monoclinic HfO$_{2}$, Tc substituting for Hf, charge +1, spin 1, about C1 symmetry, nucleus: Hf with 7 O at 2.03 to 2.24 Å, 3.41 Å from the atom with the most spin | HSE (remark: hardly checked against measurements for such a metal; the isotropic part lacks core polarization) | ¹⁷⁷Hf Fermi contact hyperfine interaction: 8.56 MHz | ¹⁷⁷Hf anisotropic hyperfine parameter b (A∥ = a + 2b): 0.62 MHz